Computed values

| Crystal | Space group | System | Method | Remark | Result |
|---|---|---|---|---|---|
| β-Si$_3$N$_4$ | P6$_3$/m | Si$_{\mathrm{N}}$-Si$_{\mathrm{N}}$ associate, charge -2, on the N site with 3 Si at 1.73 to 1.74 Å, atom: Si with 3 Si at 2.15 to 2.20 Å, part of the defect | r2SCAN | - | Bader charge of Si (ground state) 0.91 e; change in the Bader charge of Si (from the perfect crystal) -2.17 e |
| clean Si(111) 2×2, adatom/rest-atom reconstructed | - | surface Si atom (bonded to 5 Si; 1.1 Å below the adsorbate-free surface's top heavy atom) beside reacted AlMe3 (split into C2H6Al (on Si) and CH3 (on Si)), at a coverage of 0.65/nm² | r2SCAN on r2SCAN+rVV10 geometries | the real surface's full reconstruction is left out; other products may be lower | Bader charge of Si (ground state) -0.12 e; Bader charge of Si (with the core hole, counting its charge) -1.04 e |
| dried amorphous SiO$_2$ substrate with exposed, strained silicon sites and 1.4 × 10¹⁴ free OH groups per cm² | - | surface Si atom (bonded to 4 O, and to N of the adsorbate; 1.4 Å below the adsorbate-free surface's top heavy atom) beside intact adsorbed Sn(NMe2)4, at a coverage of 0.69/nm² | r2SCAN on r2SCAN+rVV10 geometries | one small patch, and a learned potential made the glass; the surface is metastable, as it has a lower form | Bader charge of Si (ground state) 3.20 e; Bader charge of Si (with the core hole, counting its charge) 3.23 e |
| Si$_{0.5}$Ge$_{0.5}$(100)(2×1) surface with one hydrogen atom bonded to each end of every dimer | - | surface Si atom (bonded to H, Si and Ge, and to Cl of the adsorbate; 0.1 Å below the adsorbate-free surface's top heavy atom) beside reacted InCl3 (inserted into a surface Ge-Si bond), at a coverage of 0.82/nm² | r2SCAN on r2SCAN+rVV10 geometries | one random arrangement of the alloy; other products may be lower | Bader charge of Si (ground state) 1.21 e; Bader charge of Si (with the core hole, counting its charge) 0.35 e |